Simulation summary

Calculations on ZnSn2SiO5 (space group #2) with r2SCAN+rVV10 yield a volume of 15.5 Å³/atom.
With r2SCAN+U, we obtain for NiFeVO5 (space group C2/c) a volume of 12.0 Å³/atom.
Calculations on SrInRhO4 (space group Pmn21) with DFT (r2SCAN) yield a volume of 12.4 Å³/atom.
Calculations on ScCo2Tl (space group #51) with DFT-PBEsol (remark: the magnetic order is undecided) yield a net magnetic moment of 0.55 μB/atom.
Calculations on NiPd2Cu (space group #123) with DFT-PBEsol yield a bulk modulus of 196 GPa.
With DFT (r2SCAN), we obtain for Mn8CuAl3B8 (space group #10) a shear modulus of 133 GPa and a Young's modulus of 306 GPa.
Calculations on strontium tetraborate (SrB4O7) (space group #62) with hybrid DFT (HSE06) yield a net magnetic moment of 0.00 μB/atom.
With DFT (r2SCAN), we obtain for Fe3Ni2Cu3 (space group #123) a bulk modulus of 177 GPa.
With AFQMC on cohesion (with the RPA's size correction), we obtain for scandium orthoaluminate (ScAlO3) (space group #63) a cohesive energy by AFQMC of 6.69 eV per atom and a share of the cohesive energy that comes from correlation of 31 %.
With DFT (r2SCAN), we obtain for the (10-11) facet of MnFe6 (space group #187) a surface energy of 2.04 J/m2.
With r2SCAN+rVV10, we obtain for BiPtO4 (space group #15) a formation energy of -0.91 eV/atom.
Calculations on silver(I) bromide (AgBr) (space group #113) with AFQMC on cohesion (with the RPA's size correction) yield a cohesive energy by AFQMC of 2.62 eV per atom and a share of the cohesive energy that comes from correlation of 43 %. Experiment gives AgBr (Fm-3m) a cohesive energy of 496.8 kJ/mol, or 2.5745 eV per atom (enthalpy of atomisation at 298.15 K).